| Compound | System | Theory | Result |
|---|---|---|---|
| silanol-terminated SiO<sub>2</sub>(101) in the α-cristobalite structure, α<sub>OH</sub> = 4.9 OH/nm² (single silanols only) | reaction O-MoCl4* + N2H4 → O-MoCl3(NHNH2)* + HCl (co-reactant's ligand exchange; following O-H* + MoCl5 → O-MoCl4* + HCl; the grafted Mo is bonded to one O of the surface), 1.63 nm² cell | r2SCAN+rVV10 | zero-point correction to the activation barrier (from the adsorbed state) -0.12 eV; zero-point correction to the transition-state energy (relative to the separated reactants) 0.01 eV; zero-point correction to the adsorption energy before reaction 0.13 eV; zero-point correction to the reaction energy (from the separated reactants to the separated products) -0.11 eV |
| otherwise H-covered Si(001) with a (2×1) reconstruction | reaction GeH2* → Ge* + H2(g) (elimination from an adsorbed fragment; the group's H leaves with one of its own H atoms) bridging neighbouring atoms of two dimers in one row (Si and Si), 2.36 nm² cell | r2SCAN+rVV10 | zero-point correction to the activation barrier -0.12 eV; zero-point correction to the reaction energy (to the separated products) -0.13 eV |
| H-terminated Si(110) except at the reaction site | reaction Si2H6(g) → Si2H5* + H* (dissociative adsorption; Si2H5 goes to the Ge atom and H to the Si atom) at two bonded surface atoms (bare Si and bare Ge), 1.25 nm² cell | r2SCAN+rVV10 | zero-point correction to the activation barrier (from the adsorbed state) 0.00 eV; zero-point correction to the transition-state energy (relative to the separated reactants) 0.02 eV; zero-point correction to the adsorption energy before reaction 0.03 eV; zero-point correction to the reaction energy (from the separated reactants to the product) 0.07 eV |
| otherwise H-terminated 4H-SiC(000-1) with bilayer steps | reaction CH3* + H* → CH2* + H2(g) (elimination from an adsorbed fragment; the group's H leaves with the other site's H, and its C atom bonds to that site) at two neighbouring atoms of a step's edge (Si-CH3 and Si-H), 2.62 nm² cell | r2SCAN+rVV10 | zero-point correction to the activation barrier -0.20 eV; zero-point correction to the reaction energy (to the separated products) -0.25 eV |